Computed values

Within PBEsol with spin–orbit coupling + Landauer transport, C solute at the bcc W Σ13 (510)[001] STGB (interstitial impurity, 1.3 impurity atoms per nm²) (remark: the same calculation in r2SCAN missed its lab check on pure metals' clean boundaries; may not be converged) is found to have a segregation-induced change in GB specific resistance of 0.033 fΩ m², an AR of 0.975 fΩ m², a mean electron reflection probability of 44.2 % and a specific Landauer conductance (per unit area) of 0.4534 ×10¹⁵ S/m².